Ga2SbBi (R3m), (11-20)-oriented surface, 6.7 Å thick film by GGA-PBE → avg. NN distance rNN 2.716 Å, slab thickness between the outermost nuclei 5.095 Å, shortest interatomic contact 2.684 Å
LiMnAs (P4/nmm), (100)-oriented surface, 5.7 Å thick film by GGA-PBEsol (remark: not the ground state) → avg. NN distance rNN 2.414 Å, slab thickness between the outermost nuclei 4.349 Å, shortest interatomic contact 2.305 Å
α-Al2O3 (R-3c), (0001)-oriented surface, 4.4 Å thick film by GGA-PBE → avg. NN distance rNN 1.748 Å, slab thickness between the outermost nuclei 2.780 Å, shortest interatomic contact 1.711 Å
SnSb2Se2Te2 (R3m), sheet, 1 layer by PBE+D3(BJ) → avg. NN distance rNN 2.928 Å, geometric thickness (center to center of the outermost atoms) 10.63 Å, a-axis length 4.177 Å
WGeSi (Cmmm), (100)-oriented surface, 4.7 Å thick film by GGA-PBE → avg. NN distance rNN 2.610 Å, slab thickness between the outermost nuclei 3.434 Å, shortest interatomic contact 2.531 Å
GaAl2As2P (Cm), (010)-oriented surface, 8.0 Å thick film by GGA-PBE → avg. NN distance rNN 2.393 Å, slab thickness between the outermost nuclei 6.560 Å, shortest interatomic contact 2.342 Å
NiAu (P4/mmm), (110) surface, 8.3 Å film by GGA-PBE → avg. NN distance rNN 2.616 Å, slab thickness between the outermost nuclei 6.342 Å, shortest interatomic contact 2.589 Å
Ta2NbN3 (Imm2), (010)-oriented surface, 9.0 Å thick film by GGA-PBEsol → avg. NN distance rNN 2.030 Å, slab thickness between the outermost nuclei 8.004 Å, shortest interatomic contact 1.964 Å
FeAs2 (Pnnm), (010)-oriented surface, 12.0 Å thick film by GGA-PBE (remark: doubtful) → avg. NN distance rNN 2.333 Å, slab thickness between the outermost nuclei 10.80 Å, shortest interatomic contact 2.251 Å
NaTl, (001) film, about 8 Å thick, with Mg for the outermost Na by GGA-PBEsol → avg. NN distance rNN 3.158 Å, geometric thickness (center to center of the outermost atoms) 5.982 Å, distance from a substituted site to the nearest host atom in the film 3.102 Å
Janus SnSSe (P3m1), 2D slab, 3 monolayers by PBE+D3(BJ) → avg. NN distance rNN 2.642 Å, geometric thickness (center to center of the outermost atoms) 14.97 Å, mean layer spacing 5.946 Å
InGaNAs (R3m), (11-20) surface, 7.4 Å film by DFT-LDA → avg. NN distance rNN 2.060 Å, slab thickness between the outermost nuclei 6.676 Å, shortest interatomic contact 1.838 Å
wurtzite CdS (P6_3mc), (11-20)-oriented surface, 10.3 Å thick film by GGA-PBEsol → avg. NN distance rNN 2.484 Å, slab thickness between the outermost nuclei 8.553 Å, shortest interatomic contact 2.438 Å
NaCrSe2 (R-3m), (11-20)-oriented surface, 7.4 Å thick film by GGA-PBEsol → avg. NN distance rNN 2.547 Å, slab thickness between the outermost nuclei 5.793 Å, shortest interatomic contact 2.393 Å
BiSbSeTe2 (R3m), 2D slab, 2 monolayers by r2SCAN+D3(BJ) → avg. NN distance rNN 3.011 Å, geometric thickness (center to center of the outermost atoms) 17.37 Å, mean layer spacing 10.23 Å
Mg2AgCuAs2 (P-4m2), (001) surface, 6.6 Å film by GGA-PBE → avg. NN distance rNN 2.816 Å, slab thickness between the outermost nuclei 4.002 Å, shortest interatomic contact 2.798 Å
ZrPt, (001)-cut slab, approx. thickness 8 Å, Ni instead of the outermost Pt by GGA-PBEsol → avg. NN distance rNN 2.588 Å, geometric thickness (center to center of the outermost atoms) 6.027 Å, distance from a substituted site to the nearest host atom in the film 2.557 Å
MgPb (R-3m), (11-20) surface, 5.3 Å film by GGA-PBE → avg. NN distance rNN 3.106 Å, slab thickness between the outermost nuclei 3.321 Å, shortest interatomic contact 3.080 Å
Ti3MoCN (Imm2), (010)-oriented surface, 6.3 Å thick film by GGA-PBEsol → avg. NN distance rNN 2.018 Å, slab thickness between the outermost nuclei 4.415 Å, shortest interatomic contact 1.974 Å
RhIrO4 (Cmmm), (100) surface, 6.4 Å film by GGA-PBE → avg. NN distance rNN 1.962 Å, slab thickness between the outermost nuclei 5.727 Å, shortest interatomic contact 1.920 Å
PtCu2 (I4/mmm), (100) surface, 4.1 Å film by r2SCAN meta-GGA (remark: doubtful: the cell's symmetry or starting geometry may have kept it from a lower structure) → avg. NN distance rNN 2.487 Å, slab thickness between the outermost nuclei 3.342 Å, shortest interatomic contact 2.405 Å
SnPtS4 (P2/m), 2D slab, 2 monolayers by PBE+D3(BJ) → avg. NN distance rNN 2.427 Å, geometric thickness (center to center of the outermost atoms) 8.169 Å, mean layer spacing 5.349 Å
VO2(R), (100)-oriented surface, 11.4 Å thick film by GGA-PBEsol (remark: doubtful) → avg. NN distance rNN 1.834 Å, slab thickness between the outermost nuclei 11.09 Å, shortest interatomic contact 1.738 Å
AgSe (F-43m), (110)-oriented surface, 8.4 Å thick film by GGA-PBE → avg. NN distance rNN 2.513 Å, slab thickness between the outermost nuclei 6.692 Å, shortest interatomic contact 2.500 Å